HSE12 gives K2LiMoO3F3 (space group R3) a computed band gap of 6.09 eV. DFT-HSE06 predicts that orthorhombic NbCs3O4 (space group Imm2, No. 44) has a computed smallest direct gap of 4.775 eV. M06-SX gives hexagonal Bi2Ge3O9 (space group P6_3/m, No. 176) (+1.5% biaxial strain in the (0001) plane, other dimensions held) a computed band gap of 4.94 eV. As measured, AgSbS2 (phase not stated) has a formation enthalpy of -103 kJ/mol, or -0.267 eV/atom (298 K, EMF). PET-OMat-S (machine-learned potential) gives monoclinic AgSbS2 (space group C2/c, No. 15) (started as Cc) a formation energy of -0.20 eV/atom. DFT-PBEsol gives tetragonal Ga3AlAu2Cu2Ta16 (space group I422, No. 97) (at 1.5 GPa) a density of states within about 0.4 eV of the Fermi level of 0.670 states/eV per atom. DFT-PBEsol predicts that rhombohedral ZnMg4Se5 (space group R-3m, No. 166) has a volume of 19.8 Å³/atom. DFT-r2SCAN gives rhombohedral Cu6Ta7 (space group R-3m, No. 166) (+1.5% biaxial strain in the (0001) plane, other dimensions held) (remark: doubtful) an energy relative to the unstrained cell of 9.013 meV/atom. DFT-r2SCAN predicts that Bi2RuNiO6 (space group P4/mmm) has a density of 9.393 g/cm³, a mean distance to the nearest neighbour of 2.108 Å, a lattice constant a of 5.539 Å, a lattice constant c of 3.882 Å and a mean distance from the Ni site to its 6 nearest neighbours of 1.958 Å. DFT-PBEsol gives tetragonal Al2LuYO6 (space group P4/mmm, No. 123) a hole mass (harmonic mean over directions) of 0.725 m_e. DFT-HSE06 predicts that monoclinic NbLaPb2O6 (space group C2/m, No. 12) has a formation energy of -2.32 eV/atom. optB88-vdW gives PdAu2Sn4 (space group R-3m) a density of states within about 0.2 eV of the Fermi level of 0.427 states/eV per atom. DFT-r2SCAN gives Ba2CoZnO2S2 (space group P3m1) (+1.2% biaxial strain in the (0001) plane) a net magnetic moment of 0.38 μB/atom. HSE06+D3(BJ) gives rhombohedral LaH2Cl (space group R-3m, No. 166) (remark: doubtful: it includes the strain energy of another functional's geometry) a formation energy of -1.42 eV/atom. Experimentally, PtS (tetragonal, B17, P42/mmc) has a band gap of 0.64 eV (polycrystal, thermal gap, p-type). DFT (LDA) predicts that PtS (space group P42/m) (remark: doubtful: the gap is so narrow that the bands may be crossed or inverted) has a computed smallest direct gap of 0.181 eV. BEEF-vdW predicts that tetragonal CuCo2CrN (space group P4/mmm, No. 123) (on the lattice of CrCo2PdN) has a computed band gap of 0.00 eV. DFT-r2SCAN predicts that cubic Y4CaSrO8 (space group F-43m, No. 216) has a computed band gap of 4.58 eV.